{"compound": "Ca3ZnO", "space_group": "R-3m", "system": "N substituting for O, 1 in 7", "method": "HSE06", "DOS within ~0.4 eV of E_F [states/eV per atom]": 0.414}
{"compound": "CaMoO3", "space_group": "Pnma", "system": "Sb atom occupying a Ca lattice site, 25% Sb substitution", "method": "PBEsol", "DOS within ~0.4 eV of E_F [states/eV per atom]": 0.489}
{"compound": "TaSi2", "space_group": "P3212", "system": "Ni substituting for Ta, 1 in 9", "method": "PBEsol", "DOS within ~0.4 eV of E_F [states/eV per atom]": 0.324}
{"compound": "Ca3PtZn8", "space_group": "R-3m", "system": "Ag atom occupying a Zn lattice site (6-fold site), on 1 of 32 sublattice sites", "method": "r²SCAN", "DOS within ~0.4 eV of E_F [states/eV per atom]": 0.410}